First-principles data

H3PO4-assisted hydrolysis of the B-O bond in B(OH)F-OSi(OH)3 (a borosilicate glass cluster model) in aqueous solution, explicit solvation by 3 further H2O, 1 mol dm⁻³ etchant, by an associative mechanism; ωB97M-V/SMD//B3LYP-D4 (remark: this method missed its lab check; the change with temperature is unreliable; rough, as its top isn't a saddle); overall free-energy barrier ΔG‡ (80 °C, largest climb from the reactants or any earlier minimum, even an off-pathway one): 49.6 kJ mol⁻¹; per-bond log10 TST rate (rate in s⁻¹) for 1 M etchant at T = 80 °C: 5.5; overall free-energy barrier ΔG‡ (160 °C, largest climb from the reactants or any earlier minimum, even an off-pathway one): 68.7 kJ mol⁻¹; per-bond log10 TST rate (rate in s⁻¹) for 1 M etchant at T = 160 °C: 4.7
the aqueous oxidation of the Ge-Ge bond of GeH2(OH)-GeH3 (a cluster model of germanium) by H2SO5, 3 further explicit waters, etchant at 1 mol/L, its parts already together, multistep oxidation; ωB97M-V/SMD//B3LYP-D4 (remark: this method missed its lab check; the change with temperature is unreliable; B3LYP-D4 and ωB97M-V disagree, so the saddle may be misplaced; probably too high, as this functional overestimates saddles with a long O-O bond; ωB97M-V's barriers for Ge and SiGe are far above those from measured etch rates); overall free-energy barrier ΔG‡ (80 °C, largest climb from the reactants or any earlier minimum): 125.4 kJ mol⁻¹; decadic logarithm of the Eyring–Polanyi rate per bond in s⁻¹ at 80 °C with the pre-formed etchant complex at 1 mol dm⁻³: -5.7; overall free-energy barrier ΔG‡ (130 °C, largest climb from the reactants or any earlier minimum): 133.7 kJ mol⁻¹; decadic logarithm of the Eyring–Polanyi rate per bond in s⁻¹ at 130 °C with the pre-formed etchant complex at 1 mol dm⁻³: -4.4